DFT results

1. β-Ga2O3 in C2/m, Li on Ga's site next to interstitial H, charge 0, spin 1/2, on the Ga site with 4 O at a mean 1.84 Å, about C1 symmetry, nucleus: Ga with 4 O at 1.82 to 1.86 Å, 3.3 Å from the atom with the most spin: DD-PBE0 on HSE06 geometries (remark: the isotropic part lacks core polarization) isotropic hyperfine parameter a(⁶⁹Ga) -15.5 MHz, anisotropic part (A∥ − a_iso)/2 of the ⁶⁹Ga hyperfine interaction 0.47 MHz
2. GaN, Mn_Ga center, charge +1, spin 3/2, about Cs symmetry, nucleus: Ga with 4 N at 1.93 to 2.02 Å, 3.18 Å from the atom with the most spin: r2SCAN on HSE06 geometries (remark: the isotropic part lacks core polarization; in a test radical the isotropic part was over 25% off the all-electron value) isotropic hyperfine parameter a(⁶⁹Ga) 21.4 MHz, anisotropic part (A∥ − a_iso)/2 of the ⁶⁹Ga hyperfine interaction 1.17 MHz
3. AlN, N_i–Ga_Al complex, charge +2, spin 1/2, about C1 symmetry, nucleus: Ga with 3 N at 1.86 to 1.87 Å, part of the defect, 2.44 Å from the atom with the most spin: r2SCAN on HSE06 geometries (remark: the isotropic part lacks core polarization; in a test radical the isotropic part was over 25% off the all-electron value) isotropic hyperfine parameter a(⁶⁹Ga) 5.45 MHz, anisotropic part (A∥ − a_iso)/2 of the ⁶⁹Ga hyperfine interaction 0.18 MHz
4. zinc-blende GaAs in F-43m, Mg on Ga's site next to a vacancy of As, charge +1, spin 1/2, about C3v symmetry, nucleus: Ga with 3 As at 2.42 to 2.43 Å, with the most spin, mean of 3 alike: hybrid DFT (HSE06) (remark: this charge is never the stable one; not fully relaxed; the isotropic part lacks core polarization) isotropic hyperfine parameter a(⁶⁹Ga) 65.0 MHz, anisotropic part (A∥ − a_iso)/2 of the ⁶⁹Ga hyperfine interaction 29.6 MHz
5. MgO, Sc_Mg–Ga_Mg complex, charge +1, spin 1/2, about C2v symmetry, nucleus: Ga with 4 O at 2.02 to 2.17 Å, part of the defect and with the most spin: DD-PBE0 on HSE06 geometries (remark: this charge is never the stable one; the isotropic part lacks core polarization) isotropic hyperfine parameter a(⁶⁹Ga) 7914 MHz, anisotropic part (A∥ − a_iso)/2 of the ⁶⁹Ga hyperfine interaction 23.1 MHz
6. InGaZnO4 in P2/m, Li on Zn's site next to interstitial F, Ga and Zn ordered in rows, charge -1, spin 1/2, about C1 symmetry, nucleus: Ga with 1 F at 1.87 Å and 5 O at 1.90 to 2.14 Å, 2.14 Å from the atom with the most spin: r2SCAN on HSE06 geometries (remark: the isotropic part lacks core polarization; in a test radical the isotropic part was over 25% off the all-electron value) isotropic hyperfine parameter a(⁶⁹Ga) -42.4 MHz, anisotropic part (A∥ − a_iso)/2 of the ⁶⁹Ga hyperfine interaction 0.65 MHz
7. GaP, Cr_Ga center, charge 0, spin 3/2, about C3v symmetry, nucleus: Ga with 4 P at 2.35 to 2.36 Å, 3.96 Å from the atom with the most spin, mean of 3 alike: r2SCAN on HSE06 geometries (remark: the isotropic part lacks core polarization; in a test radical the isotropic part was over 25% off the all-electron value) isotropic hyperfine parameter a(⁶⁹Ga) 47.1 MHz, anisotropic part (A∥ − a_iso)/2 of the ⁶⁹Ga hyperfine interaction 2.31 MHz
8. bixbyite In2O3 in Ia-3, Ga on In's site next to Ga on In's site, charge +1, spin 1/2, on the In site with 6 O at a mean 2.18 Å and the In site with 6 O at a mean 2.19 Å, about C1 symmetry, nucleus: Ga with 5 O at 1.90 to 2.06 Å, part of the defect, 2.75 Å from the atom with the most spin: DD-PBE0 on HSE06 geometries (remark: the isotropic part lacks core polarization) isotropic hyperfine parameter a(⁶⁹Ga) -37.3 MHz, anisotropic part (A∥ − a_iso)/2 of the ⁶⁹Ga hyperfine interaction -0.57 MHz